Computed values

[r2SCAN-D4//ωB97X-D3(BJ)] InCl(OH)₂(g) dissociating to InCl(OH)(g) and OH(g) (remark: not checked against measurements): bond dissociation energy at 0 K = 3.33 eV
[PBEsol] hydroxyl-terminated α-Al₂O₃(0001) (15.3 μ-OH/nm²), band of the bend of OH bonded to two Al (the highest in wavenumber of 4 such; one mode per cell) at the reacting site after the step O-H* + O-HfCl3* → (O)2HfCl2* + HCl (earlier: HfCl4 binds at O-H and loses Cl as HCl), simulation cell of 1.4 nm² (remark: not checked against measurements; the product may have lower forms): infrared intensity (per cell, field normal to the surface) = 0.2 km/mol
[r2SCAN+rVV10] porous OSG low-k dielectric (SiCOH) with Si:CH3 = 3:2 (represented by Si₂₇C₁₈O₄₅H₅₄), reaction Si-CH3 + HCl → Si-Cl + CH4 of one molecule with one Si-CH3 bond, at one 1.84 Å bond picked for a low transition state, with the attacked Si bonded to O at 1.61, O at 1.63, O at 1.63 and C at 1.84 Å, and the leaving C to 3 H and 1 Si at angles of 111°, 111° and 112° to the bond, in the product (remark: the glass is a bond-switching model): Bader charge of the attacked Si = 3.20 e, Bader charge of the molecule's Cl = -0.77 e
[optB88-vdW//rev-vdW-DF2] TaSi2 [P6422], (10-12) surface, outer planes as cut: TaSi/Si/Si/Si at depths of 0.0/0.4/0.8/0.9 Å (remark: not checked against measurements): work function = 4.57 eV [observed: TaSi2 (P6222): work function 4.71 eV (298 K)]
[harmonic transition-state theory on rev-vdW-DF2] surface reaction Al(CH₃CH(CH₂)CH₃)(Me-amd)(ads) → Al(Me-amd)(ads) + CH₃CH(CH₂)CH₃(ads) on CoAl(110) (Al/Co termination), Me-amd: N,N'-dimethylacetamidinate (remark: this method missed its lab check on barriers): log10 of the forward rate constant in s⁻¹ (200 °C) = 11.8, log10 of the forward rate constant in s⁻¹ (300 °C) = 12.2, log10 of the forward rate constant in s⁻¹ (400 °C) = 12.5, log10 of the backward rate constant in s⁻¹ (300 °C, per site at unit coverages) = 8.6
[r2SCAN+rVV10//rev-vdW-DF2] ScSi [Cmcm], (130) surface, outer planes as cut: Si/Si/Sc/Sc at depths of 0.0/1.3/1.7/2.1 Å, axes: 4.0 × 9.9 × 3.7 Å (remark: not checked against measurements): work function = 5.24 eV
[transition-state theory on r2SCAN+rVV10] methylated amorphous SiO₂ with 2.8 Si-CH₃/nm² and 1.4 OH/nm² (model of SiOCH), bis(ethylcyclopentadienyl)ruthenium adsorbed on a full inhibitor layer of bis(dimethylamino)dimethylsilane (bound by SiMe2(NMe2)2 + H* → SiC4H12N* + C2H7N; 0.7 per nm²), 1.45 nm² surface unit cell, gas-phase pressure of 10 Pa (remark: not checked against measurements; one patch of a glass that a learned potential made; the slab may have a lower form; with estimated vibrations): log10 of the equilibrium fractional coverage by the intact molecule, ignoring reactions (250 °C) = -7.9
[r2SCAN+rVV10] H/Si(001)-(2×1), H-covered everywhere but the reaction site, reaction Si2H6(g) → Si2H5* + H* (dissociative adsorption) at the two atoms of one dimer (bare Si and bare Si), surface supercell of 2.36 nm² (remark: not checked against measurements): adsorption energy before reaction (negative if bound) = -0.46 eV, reaction energy (from the separated reactants to the product) = -2.53 eV
[optB88-vdW//rev-vdW-DF2] Rh(C₂H₅)(CO)₂* + H* → Rh(CO)₂* + C₂H₆* step on the (110) surface of RhAl with mixed Al/Rh termination (remark: the same calculation in rev-vdW-DF2 missed its lab check): activation barrier from the separately adsorbed reactants = 0.53 eV
[LAK on r2SCAN geometries] amorphous-phase In₂O₃, O atom (bonded to 4 In; 3.57 Å from the defect) at interstitial H (charge -1; as H on metal; nearest metals In at 1.9 Å, In at 2.0 Å, In at 2.9 Å, In at 3.0 Å and In at 3.2 Å) (remark: such values missed their lab check; a learned potential made the glass; usually not the lowest form at this charge): quadrupole coupling C_Q of ¹⁷O = 2.55 MHz
[rev-vdW-DF2] reaction 6/13 Al3Ta(s) + Al(CH3)2Cl(g) → 0.5128 Al4C3(s) + 1/3 AlCl3(s) + 6/13 TaC(s) + 3 H2(g) (remark: this method missed its lab check, putting depositions too far uphill): electronic reaction energy = -0.26 eV, reaction free energy with each gas at 1 bar (200 °C) = -1.36 eV, reaction free energy with each gas at 1 bar (300 °C) = -1.48 eV, reaction free energy with each gas at 1 bar (400 °C) = -1.61 eV
[r2SCAN-D4//ωB97X-D3(BJ)] ligand-exchange channel leading from Si(CH₃)₃(N(CH₃)₂) + Zn(C₂H₅)₂ to Si(CH₂CH₃)(CH₃)₂(N(CH₃)₂) + Zn(C₂H₅)(CH₃) in the gas phase (remark: not checked against measurements): reaction enthalpy at 298 K = -9.7 kJ/mol
[rev-vdW-DF2] SiH3SiH2 adsorbed on Si-terminated C54-TiSi2(111) precovered with 3.7 N(CH3)2 per nm², 1.36 nm² cell (remark: this method missed its lab check on clean surfaces): formation energy (against SiH4(g) and H2(g)) = -0.15 eV, change in adsorption energy from the clean surface (positive if weaker) = 0.38 eV
[scalar-relativistic r2SCAN] free pair of neutral copper and tungsten atoms, lowest state found, φ defined by V(r) = (Z_1Z_2e²/4πε_0r)φ(r) (remark: not checked against measurements): screening function (0.35 Å apart) = 0.0860, screening function (0.4 Å apart) = 0.0662, screening function (0.45 Å apart) = 0.0520, screening function (0.5 Å apart) = 0.0414, screening function (0.6 Å apart) = 0.0265, screening function (0.7 Å apart) = 0.0167
[ωB97M-V/SMD//B3LYP-D4] the first transition state in the aqueous cleavage of the Si-F bond of Si(OSiH3)(OH)2-F (a cluster model of fluorinated SiO2) by acid hydrolysis with H3O⁺, 3 further explicit waters, etchant at 1 mol/L, associative path; at this point: Si-O forms: Si-F Wiberg bond order (bond to the leaving group) = 0.57, intrinsic atomic orbital charge on the central Si = 1.97 e, intrinsic atomic orbital charge on the leaving F = -0.61 e, Si-O Wiberg bond order (forming bond) = 0.21
[HSE06] C-type Sc₂O₃, interstitial F diffusion, path: the lowest for long-range travel, charge -1 (remark: not checked against measurements): migration barrier = 2.11 eV, migration volume (positive if pressure raises the barrier) = 1.2 Å³, slope of the migration barrier with tensile biaxial strain in the (001) plane (minimum over orientations) = -64 meV/%, slope of the migration barrier with tensile biaxial strain in the (001) plane (maximum over orientations) = 70 meV/%, slope of the migration barrier with tensile strain under uniaxial stress along [110] (minimum over orientations) = -24 meV/%, slope of the migration barrier with tensile strain under uniaxial stress along [110] (maximum over orientations) = 31 meV/%